Calculated properties

compound & functional & distance to the nearest Ir atom (at its lowest site) [Å] & height above the clean surface's outermost atom (at its lowest site) [Å] & Bader charge (at its lowest site) [e] & magnitude of its Hirshfeld spin moment (at its lowest site) [μB] & energy in the hcp hollow less that in the fcc hollow [eV] \\
\hline
one Ta adatom on strained Ir(111) (ε$_{xx}$ = ε$_{yy}$ = +1.5%) & r2SCAN+rVV10 & 2.39 & 1.75 & 1.24 & 0.00 & -0.317 \\